Simulation summary

## Cu-Zn-In compound Cu6Zn5In in Cmmm
r²SCAN results
colour CIELAB (L*): 75
colour CIELAB (a*): 10
colour CIELAB (b*): -6
colour CIELAB (C*): 12

## rubidium actinium rhenium nitride (Rb2AcReN4) in Pmn2_1
r²SCAN results
field gradient Vzz (Re): 14.3 ×10²¹ V/m²
field gradient's asymmetry (Re): 0.81
quadrupole coupling size (Re): 670 MHz
highest NQR line (Re): 183 MHz

## Zr-Zn-In compound Zr2Zn2In in P4/mbm
r²SCAN results
electrons per atom (filled shells, In 5p): 2.7
band centre from the Fermi level (filled shells, In 5p): -2.93 eV

## silver manganese tin telluride (Ag2MnSnTe4) in Pmn2_1
r2SCAN+rVV10 results
volume: 32.3 Å³ per atom

## titanium sulfide (Ti5S2) in C2/c
r²SCAN results
shear modulus: 60.1 GPa
Young's modulus: 158 GPa
Poisson ratio: 0.32
density: 4.72 g/cm³
hydrostatic bulk modulus: 143 GPa
universal anisotropy index: 0.33

## barium beryllium cobalt fluoride (BaBe2CoF8) in C2/m
r2SCAN+U results
magnetic moment: 0.25 μB per atom

## W-Mo-Al compound W2MoAl in Ama2
r²SCAN results
shear modulus: 146 GPa
Young's modulus: 367 GPa
Poisson ratio: 0.26
density: 13.3 g/cm³
hydrostatic bulk modulus: 256 GPa
universal anisotropy index: 0.22

## Ca3Pd7As4 in C2/m
r²SCAN results
mean Bader charge (Ca): 1.41 e
mean Bader charge (Pd): -0.36 e
mean Bader charge (As): -0.43 e

## LiCdSbF6 in P312
r²SCAN results
mean Bader basin volume (Li): 3.1 Å³
mean Bader basin volume (Cd): 14.3 Å³
mean Bader basin volume (Sb): 15.5 Å³
mean Bader basin volume (F): 15.1 Å³

## copper scandium telluride (Cu3ScTe3) in R-3
r²SCAN results
gap slope with pressure: -62.3 meV/GPa
calculated gap slope with log volume: 3.22 eV
calculated least direct gap slope with log volume: 2.65 eV
hydrostatic bulk modulus: 51.7 GPa

## Y-Pt-Ag compound Y6PtAg5 in Cmmm
r²SCAN results
resistivity times mean free path along worst axis: 15.7 ×10⁻¹⁶ Ω m²

## yttrium titanium silicide (YTiSi3) in P6_3/mmc
r²SCAN results
interband ε2 (3 eV): 18
interband ε2 (5 eV): 11

## AmTaO2N in Ama2
r²SCAN results
states at the Fermi level: 0.12 per eV per atom

## HfZr4N in C2/c
r²SCAN results
states at the Fermi level: 0.62 per eV per atom

## erbium ruthenium germanide (ErRuGe) in Pnma
r²SCAN results
nearest neighbours (Ru–Ge): 2.51 Å
nearest neighbours (Er–Ru): 2.90 Å

## Ca2RuIr3Ge4 in P-4m2
r²SCAN results
elastic constant (C11): 200 GPa
elastic constant (C12): 108 GPa
elastic constant (C13): 123 GPa
elastic constant (C33): 193 GPa
elastic constant (C44): 38.3 GPa
elastic constant (C66): 52.9 GPa